At the PBE0 level, a substitutional N impurity at the O site next to a substitutional Na impurity at the Mg site (N_O–Na_Mg) in MgO (Fm-3m) (remark: N_O–Na_Mg(+4) may not be converged; N_O(+4) may not be converged) shows a pairing energy for (N_O–Na_Mg) (q = +4) formed from N_O (q = +4) + Na_Mg (q = 0) (> 0 is attractive) of 2.27 eV. At the r2SCAN with HSE06 band edges level, a N interstitial (N_i) in Mg3WN4 (Pmn21) (remark: further charges may be stable) shows a no. of unpaired e⁻ (charge +3) of 0.00, a no. of unpaired e⁻ (charge +2) of 1, a no. of unpaired e⁻ (charge +1) of 0.00, a no. of unpaired e⁻ (charge 0) of 1, a no. of unpaired e⁻ (charge -1) of 0.00 and a no. of unpaired e⁻ (charge -3) of 0.00. At the r2SCAN with HSE06 band edges level, an O interstitial (O_i) in clinopyroxene MgGeO3 (C2/c) (remark: further charges may be stable) shows a (+/0) CTL above the VBM of 0.83 eV, a (+/0) CTL below the CBM of 3.76 eV, a (0/2-) CTL above the VBM of 2.77 eV and a (0/2-) CTL below the CBM of 1.82 eV. At the HSE06 level, the (010) surface of FeNbO4 (C2/m) (ending in FeNbO4 over FeNbO4, from the bulk band edges) shows a VBM depth below vacuum of 7.79 eV. According to HSE06, La on Hg's site in MgHg3S4 (P-43m) has a (+/0) CTL above the VBM of 1.37 eV and a (+/0) CTL below the CBM of 0.00 eV. According to r2SCAN+rVV10, a randomly mixed alloy of In1.75Ga5.25Te10 (R32) has a volume of 32.7 A^3/atom. According to HSE06, a substitutional Al impurity at the Zn site next to a substitutional Li impurity at the Zn site (Al_Zn–Li_Zn) in wurtzite ZnO (P63mc) (remark: shallow levels aren't counted) has an equilibrium charge state over the whole gap of 0 e. According to r2SCAN+rVV10 with HSE06 band edges, V on Mg's site in MgCdSe2 (P-4m2) (in the growth that favours it most) has a charge-state +3 formation energy (EF at the VB maximum) of -0.27 eV, a charge-state +2 formation energy (EF at the VB maximum) of -0.51 eV, a charge-state +1 formation energy (EF at the VB maximum) of -0.54 eV, a charge-state 0 formation energy (EF at the VB maximum) of 1.19 eV and a charge-state -1 formation energy (EF at the VB maximum) of 4.44 eV. According to r2SCAN with HSE06 band edges, an O-site vacancy (V_O) in Li2CaGeO4 (I-42m) (in the growth that favours it most) (remark: further charges may be stable) has a charge-state +2 formation energy (EF at the VB maximum) of -3.59 eV, a charge-state +1 formation energy (EF at the VB maximum) of -1.44 eV and a charge-state 0 formation energy (EF at the VB maximum) of 1.05 eV. At the r2SCAN with HSE06 band edges level, a substitutional Li impurity at the Ca site (Li_Ca) in CaIn2S4 (Cccm) (in the growth that favours it most) (remark: further charges may be stable) shows a charge-state 0 formation energy (EF at the VB maximum) of 1.83 eV and a charge-state -1 formation energy (EF at the VB maximum) of 2.35 eV. At the r2SCAN level, GaRhF6(10-14) (R-3) (terminated by 2 F over GaRhF2, from the bulk band edges) shows an E_vac − E_CBM of 6.44 eV. At the r2SCAN level, a substitutional C impurity at the O site next to a substitutional Ti impurity at the Hf site (C_O–Ti_Hf) in monoclinic HfO2 (remark: C_O–Ti_Hf(+6) may not be converged) shows a (6+/4+) CTL above the VBM of 1.29 eV. At the r2SCAN+rVV10 level, the (110) surface of AgVP2S6 (P2/c) (ending in half a plane of S over S, Ag, P, half a plane of S and S) shows a magnetic moment within the atomic spheres of the uppermost V atoms of 1.70 μ_B. According to HSE06, a Ca-site vacancy (V_Ca) in CaMg2As2 (P-3m1) has a (0/-) CTL above the VBM of 0.03 eV, a (0/-) CTL below the CBM of 1.88 eV, a (-/2-) CTL above the VBM of 0.11 eV and a (-/2-) CTL below the CBM of 1.80 eV. At the r2SCAN level, a neutral Si-site vacancy (V_Si) in ErCo3Si2 (Imma) (Si-rich) shows a ΔEf without atomic relaxation of 3.99 eV. According to r2SCAN, a neutral B-site vacancy (V_B) in Ba2MgB6O12 (R-3) (B-rich) has a defect formation energy of 9.13 eV.